Calculated properties

PBEsol ΔSCF on r²SCAN+rVV10 geometries predicts that a surface Hf atom (bonded to 3 O and 3 F, and to O of the adsorbate; 2.7 Å below the adsorbate-free surface's top heavy atom) beside intact adsorbed CO2 on amorphous HfO₂ with 6.7 F atoms/nm² (adsorption density 0.84 nm⁻²) (remark: its lab check passed, but had no case like this; one small patch, and a learned potential made the glass; the surface is metastable, as it has a lower form; a bond of the surface opens; less sure for a transition metal in a compound) has a Hf 4f7/2 relative binding energy (substrate line set to zero) of 0.81 eV.
RPBE//rev-vdW-DF2 gives the reaction Ta((CH3)3CN)(HN(CH3)2)(N(CH3)2)(NH2)* → Ta((CH3)3CN)(N(CH3)2)(NH2)* + HN(CH3)2* on N-terminated ε-TaN(10-11) (remark: this method puts whole depositions too far uphill) a ΔE_rxn (species adsorbed separately) of -1.58 eV.
transition-state theory on r²SCAN+rVV10 gives the reaction As-As + HF → As-F + H-As of one molecule with one As-As bond in non-crystalline As₂Se₃ (at one typical 2.51 Å bond, attacked As bonded to 2 Se and 1 As, leaving As bonded to 2 Se and 1 As at 94° and 101° to the bond) (remark: not checked against measurements; a learned potential made the glass; the highest of 3 saddles; a higher saddle may lie on the way; no tunnelling or back reaction) a log10 of the frequency factor in s⁻¹ at 900 °C, zero-point term included of 12.6.
PBE0-D3(BJ)/SMD//B3LYP-D4 with no outer waters and a literature proton hydration energy predicts that the aqueous reduction reaction [TiF(H₂O)₅]³⁺ + e⁻ ⟶ [TiF(H₂O)₅]²⁺ (remark: the same calculation in ωB97M-V/SMD missed its lab check; the method's mean absolute error on like measurements is 0.38 V) has a standard reduction potential E° versus the standard hydrogen electrode of 1.74 V.
HISS predicts that interstitial H near the interface of SiO2 on Si(111) (0.1 Å into the amorphous SiO2 from interface 1, bonded to 2 Si at charge +1, bonded to 1 Si at charge -1) (remark: one site in one model; its rebonding leaves an atom further out short of a bond; the same calculation in HSE06 missed its lab check) has a thermodynamic charge-state transition energy (+1/-1) from the top of the silicon valence band of 0.84 eV.
HSE06 ΔSCF on r²SCAN+rVV10 geometries predicts that a surface Ga atom (bonded to 3 As, and to N of the adsorbate; 0.6 Å below the adsorbate-free surface's top heavy atom) beside intact adsorbed NH3 on bare (110) face of In₀.₅Ga₀.₅As (adsorption density 0.69 nm⁻²) (remark: its lab check passed, but had no case like this; the alloy is an ordered stand-in; its calibration, in a metal, may not carry over) has an EB(Ga 2p3/2) (adsorbate-free surface E_vac = 0, calibrated to one experimental line) of 1121.85 eV.
r²SCAN on HSE06 geometries gives Re on Si's site in 4H-SiC (P63mc) (4H polytype, charge +1, spin 1, on the quasi-cubic site of Si, about C3v symmetry, nucleus: C with 3 Si at 1.90 to 1.91 Å and 1 Re at 1.99 Å, 1.99 Å from the atom with the most spin) (remark: in a test radical the isotropic part was over 25% off the all-electron value) an isotropic ¹³C hyperfine coupling constant of -9.86 MHz and an axial component b of the carbon-13 hyperfine tensor (A∥ = a + 2b) of -0.95 MHz.
r²SCAN gives an O atom (bonded to 2 Ga and 1 Zn; 2.60 Å from the defect) at an O vacancy holding two H (charge 0; as two H on metals; the missing O was bonded to 2 Ga and 2 Zn; nearest metals Zn at 1.7 Å, Ga at 2.0 Å, Ga at 2.2 Å, Zn at 2.4 Å and Zn at 3.5 Å) in a-GaZnO (Ga:Zn = 2:1) (remark: such values missed their lab check; a learned potential made the glass) an electric quadrupole coupling constant C_Q of the O-17 nucleus of 5.07 MHz and a η (EFG) of 0.22.
rev-vdW-DF2 gives pentakis(dimethylamino)tantalum (PDMAT) adsorbed on the bare Pt(111) surface (intact molecule, surface coverage 0.94 nm^-2) (remark: the same calculation in r2SCAN+rVV10 missed its lab check; partly dissociated, with a bond stretched by over 18%) an E_slab+ads − E_slab − E_ads,free of -1.51 eV.
PBEsol on rescaled r²SCAN geometries gives interstitial F (Fᵢ) in HfB₂ (hafnium diboride) (P6/mmm, no. 191) (in equilibrium with HF and H₂ at 1 bar each, compound phases excluded) (remark: not checked against measurements) a common logarithm of the equilibrium F-to-host atom ratio in solid solution at 100 °C of -87.2, a common logarithm of the equilibrium F-to-host atom ratio in solid solution at 400 °C of -50.7 and a common logarithm of the equilibrium F-to-host atom ratio in solid solution at 800 °C of -33.7.
PBEsol ΔSCF on r²SCAN+rVV10 geometries gives a C atom (bonded to H, 2 C and Mo; one of 12 alike) of intact adsorbed Mo(C6H6)2 on dried a-SiO₂ with strained, exposed Si atoms and 1.4 free OH groups per nm² (adsorption density 0.69 nm⁻²) (remark: its lab check passed, but had no case like this; one small patch, and a learned potential made the glass; the surface is metastable, as it has a lower form) an EB(C 1s) (adsorbate-free surface E_vac = 0, calibrated to one experimental line) of 291.19 eV.
LDA predicts that Li/Nb co-doped rocksalt GaN with 16.7% Li and 16.7% Nb on the cation sites (zero stress, one Ga₃₂Li₈Nb₈N₄₈ special quasirandom structure (SQS)) (remark: not checked against measurements) has an a-axis lattice constant of 4.235 Å.